Computed values

HSE06 on r2SCAN geometries predicts that an H atom (neighbours Zn at 1.78 Å (which has 4 O), In at 1.85 Å (5 O); nearest O at 2.27 and 2.36 Å) at an O vacancy with one H 2.3 Å away (charge -1; as H on metal; the missing O was bonded to 1 In, 2 Ga and 1 Zn; the metals nearest to the vacant site are Ga at 1.6 Å, In at 1.7 Å, Ga at 2.5 Å, Zn at 2.6 Å and In at 3.7 Å) in a-In–Ga–Zn–O with cation ratio In:Ga:Zn = 1:2:1 (remark: such values missed their lab check, which had only other elements; a learned potential made the glass; metals trap two of the electrons, and in HSE06 such forms are almost never as stable as charge +1) has an electric quadrupole coupling constant C_Q of the ²H nucleus of 0.070 MHz and a quadrupolar asymmetry parameter ηQ of 0.18.
LAK on r2SCAN geometries predicts that an H atom (of a hydroxyl; nearest O at 0.973 and 2.42 Å; its O has In at 2.21 Å (which has 6 O), In at 2.27 Å (5 O), In at 2.33 Å (5 O)) at interstitial H (charge -1; as a hydroxyl; nearest metals In at 2.6 Å, In at 2.6 Å, In at 2.8 Å, In at 2.9 Å and In at 3.3 Å) in amorphous In-Ga oxide (In:Ga = 2:1) (remark: such values missed their lab check, which had only other elements; a learned potential made the glass; metals trap two of the electrons, and in HSE06 such forms are almost never as stable as charge +1) has an electric quadrupole coupling constant C_Q of the ²H nucleus of 0.278 MHz and a quadrupolar asymmetry parameter ηQ of 0.03.
HSE06 on r2SCAN geometries gives an H atom (neighbours Ga at 1.57 Å (which has 4 O); nearest O at 2.50 and 2.64 Å) at interstitial H (charge -1; as H on metal; nearest metals Ga at 1.6 Å, Ga at 2.5 Å, Ga at 3.0 Å, Ga at 3.2 Å and Ga at 3.3 Å) in non-crystalline Ga2O3 (remark: such values missed their lab check, which had only other elements; a learned potential made the glass; usually not the lowest form at this charge; includes a lasting rearrangement of the glass) an electric quadrupole coupling constant C_Q of the ²H nucleus of 0.073 MHz and a quadrupolar asymmetry parameter ηQ of 0.03.
LAK on r2SCAN geometries predicts that an H atom (neighbours In at 1.75 Å (which has 4 O), In at 2.21 Å (4 O); nearest O at 2.79 and 2.85 Å) at an O vacancy holding one H (charge -1; as H on metal; the missing O was bonded to 4 In; nearest metals In at 1.9 Å, In at 2.0 Å, In at 2.3 Å, In at 2.9 Å and Zn at 3.7 Å) in amorphous In-Zn mixed oxide with a molar In-to-Zn ratio of 5:1 (remark: such values missed their lab check, which had only other elements; a learned potential made the glass; it may ionize in a larger cell; metals trap two of the electrons, and in HSE06 such forms are almost never as stable as charge +1) has an electric quadrupole coupling constant C_Q of the ²H nucleus of 0.055 MHz and a quadrupolar asymmetry parameter ηQ of 0.30.
HSE06 on r2SCAN geometries predicts that an H atom (neighbours Ga at 1.71 Å (which has 3 O), Ga at 1.74 Å (3 O); nearest O at 2.56 and 2.68 Å) at an O vacancy holding one H (charge +1; as H on metal; the missing O was bonded to 3 Ga; nearest metals Ga at 1.8 Å, Ga at 1.9 Å, Ga at 2.5 Å, Zn at 3.4 Å and Zn at 3.6 Å) in amorphous Ga-Zn oxide (Ga:Zn = 1:2) (remark: such values missed their lab check, which had only other elements; a learned potential made the glass; includes a lasting rearrangement of the glass) has an electric quadrupole coupling constant C_Q of the ²H nucleus of 0.072 MHz and a quadrupolar asymmetry parameter ηQ of 0.25.
r2SCAN meta-GGA predicts that an H atom (neighbours In at 1.75 Å (which has 4 O), In at 1.93 Å (5 O); nearest O at 2.33 and 2.71 Å) at an O vacancy with one H 3.4 Å away (charge -1; as H on metal; the missing O was bonded to 3 In and 1 Ga; the metals nearest to the vacant site are In at 1.5 Å, In at 2.0 Å, Ga at 2.2 Å, In at 3.3 Å and Ga at 3.6 Å) in amorphous In-Ga mixed oxide with a molar In-to-Ga ratio of 1:1 (remark: such values missed their lab check, which had only other elements; a learned potential made the glass; metals trap two of the electrons, and in HSE06 such forms are almost never as stable as charge +1) has an electric quadrupole coupling constant C_Q of the ²H nucleus of 0.085 MHz and a quadrupolar asymmetry parameter ηQ of 0.08.
LAK on r2SCAN geometries gives an H atom (neighbours In at 1.97 Å (which has 5 O), In at 2.04 Å (5 O); nearest O at 2.52 and 2.69 Å) at an O vacancy holding one H (charge +1; as H on metal; the missing O was bonded to 4 In; nearest metals In at 2.1 Å, In at 2.2 Å, In at 2.4 Å, In at 2.7 Å and Zn at 3.0 Å) in a-In–Ga–Zn–O with cation ratio In:Ga:Zn = 2:1:3 (remark: such values missed their lab check, which had only other elements; a learned potential made the glass) an electric quadrupole coupling constant C_Q of the ²H nucleus of 0.039 MHz and a quadrupolar asymmetry parameter ηQ of 0.34.
HSE06 on r2SCAN geometries gives an H atom (of a hydroxyl; nearest O at 0.962 and 2.61 Å; its O has Zn at 1.93 Å (which has 4 O), Zn at 2.00 Å (5 O)) at interstitial H (charge -1; as a hydroxyl; nearest metals Zn at 2.4 Å, Zn at 2.5 Å, In at 2.9 Å, Zn at 3.0 Å and In at 3.1 Å) in amorphous In-Zn mixed oxide with a molar In-to-Zn ratio of 1:2 (remark: such values missed their lab check, which had only other elements; a learned potential made the glass; it may ionize in a larger cell; metals trap two of the electrons, and in HSE06 such forms are almost never as stable as charge +1; includes a lasting rearrangement of the glass) an electric quadrupole coupling constant C_Q of the ²H nucleus of 0.320 MHz and a quadrupolar asymmetry parameter ηQ of 0.02.
HSE06 on r2SCAN geometries gives an H atom (neighbours In at 1.87 Å (which has 5 O), In at 1.99 Å (5 O); nearest O at 2.45 and 2.66 Å) at an O vacancy holding one H (charge +1; as H on metal; the missing O was bonded to 4 In; nearest metals In at 1.9 Å, In at 2.1 Å, In at 2.4 Å, In at 2.6 Å and In at 3.3 Å) in amorphous In-Zn mixed oxide with a molar In-to-Zn ratio of 2:1 (remark: such values missed their lab check, which had only other elements; a learned potential made the glass) an electric quadrupole coupling constant C_Q of the ²H nucleus of 0.059 MHz and a quadrupolar asymmetry parameter ηQ of 0.13.
LAK on r2SCAN geometries gives an H atom (neighbours Ga at 1.55 Å (which has 3 O); nearest O at 2.46 and 2.50 Å) at an O vacancy with one H 2.5 Å away (charge +1; as H on metal; the missing O was bonded to 3 Ga; the metals nearest to the vacant site are Ga at 1.8 Å, Ga at 2.2 Å, Ga at 2.3 Å, Zn at 2.8 Å and Ga at 3.1 Å) in a-In–Ga–Zn–O with cation ratio In:Ga:Zn = 1:4:1 (remark: such values missed their lab check, which had only other elements; a learned potential made the glass) an electric quadrupole coupling constant C_Q of the ²H nucleus of 0.088 MHz and a quadrupolar asymmetry parameter ηQ of 0.08.
r2SCAN meta-GGA gives an H atom (neighbours Zn at 1.77 Å (which has 4 O), In at 1.85 Å (5 O); nearest O at 2.52 and 2.54 Å) at interstitial H (charge -1; as H on metal; nearest metals Zn at 1.8 Å, In at 1.8 Å, In at 2.7 Å, Zn at 3.3 Å and Zn at 3.3 Å) in a-In–Ga–Zn–O with cation ratio In:Ga:Zn = 3:2:1 (remark: such values missed their lab check, which had only other elements; a learned potential made the glass; usually not the lowest form at this charge) an electric quadrupole coupling constant C_Q of the ²H nucleus of 0.057 MHz and a quadrupolar asymmetry parameter ηQ of 0.33.
HSE06 on r2SCAN geometries gives an H atom (of a hydroxyl; nearest O at 0.983 and 1.95 Å; its O has Ga at 1.84 Å (which has 4 O), Zn at 2.02 Å (5 O)) at interstitial H (charge +1; as a hydroxyl; nearest metals Ga at 2.4 Å, Zn at 2.5 Å, In at 2.9 Å, Zn at 3.0 Å and Ga at 3.3 Å) in a-InGaZnO4 obtained at a quenching rate of 3 K ps⁻¹ (remark: such values missed their lab check, which had only other elements; a learned potential made the glass) an electric quadrupole coupling constant C_Q of the ²H nucleus of 0.238 MHz and a quadrupolar asymmetry parameter ηQ of 0.10.
r2SCAN meta-GGA gives an H atom (neighbours In at 1.82 Å (which has 3 O), In at 2.04 Å (4 O); nearest O at 2.64 and 2.67 Å; H at 2.29 Å) at an O vacancy holding two H (charge 0; as two H on metals; the missing O was bonded to 3 In; nearest metals In at 2.2 Å, In at 2.3 Å, In at 2.4 Å, In at 3.2 Å and In at 3.2 Å) in non-crystalline In2O3 (remark: such values missed their lab check, which had only other elements; a learned potential made the glass) an electric quadrupole coupling constant C_Q of the ²H nucleus of 0.066 MHz and a quadrupolar asymmetry parameter ηQ of 0.10.
LAK on r2SCAN geometries predicts that an H atom (of a hydroxyl; nearest O at 0.990 and 1.81 Å; its O has In at 2.10 Å (which has 5 O), Zn at 2.26 Å (5 O), In at 2.28 Å (5 O)) at an O vacancy holding two H (charge +2; as one H on metal and a hydroxyl; the missing O was bonded to 3 In and 1 Zn; nearest metals In at 2.2 Å, In at 2.4 Å, Zn at 2.5 Å, In at 3.1 Å and In at 3.2 Å) in a-In–Ga–Zn–O with cation ratio In:Ga:Zn = 1:3:6 (remark: such values missed their lab check, which had only other elements; a learned potential made the glass) has an electric quadrupole coupling constant C_Q of the ²H nucleus of 0.221 MHz and a quadrupolar asymmetry parameter ηQ of 0.02.
r2SCAN meta-GGA predicts that an H atom (neighbours Ga at 1.53 Å (which has 3 O); nearest O at 2.56 and 2.62 Å) at an O vacancy holding one H (charge -1; as H on metal; the missing O was bonded to 3 Ga; nearest metals Ga at 1.8 Å, Ga at 1.8 Å, Ga at 2.0 Å, Ga at 3.3 Å and Ga at 3.6 Å) in amorphous In-Ga mixed oxide with a molar In-to-Ga ratio of 1:5 (remark: such values missed their lab check, which had only other elements; a learned potential made the glass; metals trap two of the electrons, and in HSE06 such forms are almost never as stable as charge +1) has an electric quadrupole coupling constant C_Q of the ²H nucleus of 0.086 MHz and a quadrupolar asymmetry parameter ηQ of 0.05.
LAK on r2SCAN geometries gives an H atom (neighbours Ga at 1.72 Å (which has 4 O), In at 2.01 Å (5 O); nearest O at 2.52 and 2.53 Å) at an O vacancy holding one H (charge +1; as H on metal; the missing O was bonded to 1 In and 2 Ga; nearest metals Ga at 1.9 Å, In at 2.3 Å, Ga at 2.5 Å, Ga at 2.8 Å and Ga at 3.5 Å) in amorphous In-Ga mixed oxide with a molar In-to-Ga ratio of 1:2 (remark: such values missed their lab check, which had only other elements; a learned potential made the glass) an electric quadrupole coupling constant C_Q of the ²H nucleus of 0.056 MHz and a quadrupolar asymmetry parameter ηQ of 0.22.
r2SCAN meta-GGA gives an H atom (of a hydroxyl; nearest O at 0.993 and 1.69 Å; its O has Zn at 1.91 Å (which has 4 O), Zn at 1.99 Å (4 O), Ga at 2.35 Å (5 O)) at interstitial H (charge +1; as a hydroxyl; nearest metals Zn at 2.2 Å, Zn at 2.5 Å, Ga at 2.7 Å, Zn at 2.7 Å and Ga at 2.8 Å) in amorphous Ga-Zn mixed oxide with a molar Ga-to-Zn ratio of 1:1 (remark: such values missed their lab check, which had only other elements; a learned potential made the glass; includes a lasting rearrangement of the glass) an electric quadrupole coupling constant C_Q of the ²H nucleus of 0.210 MHz and a quadrupolar asymmetry parameter ηQ of 0.07.
HSE06 on r2SCAN geometries predicts that an H atom (of a hydroxyl; nearest O at 1.032 and 1.47 Å; its O has Zn at 1.97 Å (which has 4 O), Zn at 2.01 Å (4 O), Zn at 2.02 Å (4 O)) at interstitial H (charge +1; as a hydroxyl; nearest metals Zn at 2.3 Å, Zn at 2.3 Å, Zn at 2.6 Å, Zn at 2.6 Å and Zn at 2.7 Å) in amorphous In-Zn mixed oxide with a molar In-to-Zn ratio of 1:5 (remark: such values missed their lab check, which had only other elements; a learned potential made the glass) has an electric quadrupole coupling constant C_Q of the ²H nucleus of 0.128 MHz and a quadrupolar asymmetry parameter ηQ of 0.11.
LAK on r2SCAN geometries gives an H atom (of a hydroxyl; nearest O at 0.968 and 2.30 Å; its O has Zn at 1.89 Å (which has 4 O), Zn at 1.97 Å (5 O)) at interstitial H (charge -1; as a hydroxyl; nearest metals Zn at 2.4 Å, Zn at 2.5 Å, Ga at 2.9 Å, Ga at 3.2 Å and In at 3.3 Å) in amorphous In-Ga-Zn oxide (In:Ga:Zn = 3:1:2) (remark: such values missed their lab check, which had only other elements; a learned potential made the glass; it may ionize in a larger cell; metals trap two of the electrons, and in HSE06 such forms are almost never as stable as charge +1; includes a lasting rearrangement of the glass) an electric quadrupole coupling constant C_Q of the ²H nucleus of 0.294 MHz and a quadrupolar asymmetry parameter ηQ of 0.06.
r2SCAN meta-GGA gives an H atom (neighbours Ga at 1.57 Å (which has 3 O), Zn at 2.01 Å (4 O); nearest O at 2.57 and 2.71 Å) at an O vacancy holding one H (charge -1; as H on metal; the missing O was bonded to 2 Ga and 1 Zn; nearest metals Ga at 1.7 Å, Zn at 2.0 Å, Ga at 2.5 Å, Zn at 3.0 Å and Ga at 3.1 Å) in amorphous Ga-Zn oxide (Ga:Zn = 2:1) (remark: such values missed their lab check, which had only other elements; a learned potential made the glass; metals trap two of the electrons) an electric quadrupole coupling constant C_Q of the ²H nucleus of 0.076 MHz and a quadrupolar asymmetry parameter ηQ of 0.22.
r2SCAN meta-GGA gives an H atom (of a hydroxyl; nearest O at 0.983 and 1.94 Å; its O has Ga at 2.05 Å (which has 3 O), Zn at 2.11 Å (4 O), In at 2.34 Å (6 O)) at interstitial H (charge -1; as a hydroxyl; nearest metals Ga at 2.3 Å, Zn at 2.4 Å, Zn at 2.7 Å, In at 2.8 Å and Ga at 2.8 Å) in a-In–Ga–Zn–O with cation ratio In:Ga:Zn = 1:3:2 (remark: such values missed their lab check, which had only other elements; a learned potential made the glass; metals trap two of the electrons, and in HSE06 such forms are almost never as stable as charge +1; includes a lasting rearrangement of the glass) an electric quadrupole coupling constant C_Q of the ²H nucleus of 0.240 MHz and a quadrupolar asymmetry parameter ηQ of 0.07.
HSE06 on r2SCAN geometries gives an H atom (neighbours In at 1.76 Å (which has 5 O); nearest O at 2.68 and 2.83 Å) at interstitial H (charge -1; as H on metal; nearest metals In at 1.8 Å, Zn at 2.7 Å, In at 2.9 Å, In at 3.3 Å and Ga at 3.3 Å) in a-In–Ga–Zn–O with cation ratio In:Ga:Zn = 10:1:1 (remark: such values missed their lab check, which had only other elements; a learned potential made the glass; the structure isn't a minimum in HSE06; usually not the lowest form at this charge) an electric quadrupole coupling constant C_Q of the ²H nucleus of 0.054 MHz and a quadrupolar asymmetry parameter ηQ of 0.06.
r2SCAN meta-GGA predicts that an H atom (of a hydroxyl; nearest O at 0.998 and 1.75 Å; its O has In at 2.18 Å (which has 6 O), In at 2.23 Å (5 O), In at 2.32 Å (5 O)) at interstitial H (charge +1; as a hydroxyl; nearest metals In at 2.6 Å, Ga at 2.7 Å, In at 2.7 Å, In at 2.9 Å and In at 3.0 Å) in a-In–Ga–Zn–O with cation ratio In:Ga:Zn = 3:1:1 (remark: such values missed their lab check, which had only other elements; a learned potential made the glass) has an electric quadrupole coupling constant C_Q of the ²H nucleus of 0.201 MHz and a quadrupolar asymmetry parameter ηQ of 0.04.
r2SCAN meta-GGA predicts that an H atom (neighbours Zn at 1.77 Å (which has 2 O), Zn at 1.80 Å (3 O); nearest O at 2.60 and 2.70 Å) at an O vacancy with one H 2.3 Å away (charge -1; as H on metal; the missing O was bonded to 1 Ga and 3 Zn; the metals nearest to the vacant site are Zn at 1.3 Å, Ga at 1.5 Å, Zn at 2.0 Å, Zn at 2.4 Å and Zn at 3.5 Å) in amorphous Ga-Zn oxide (Ga:Zn = 1:5) (remark: such values missed their lab check, which had only other elements; a learned potential made the glass; metals trap two of the electrons, and in HSE06 such forms are almost never as stable as charge +1) has an electric quadrupole coupling constant C_Q of the ²H nucleus of -0.029 MHz and a quadrupolar asymmetry parameter ηQ of 0.65.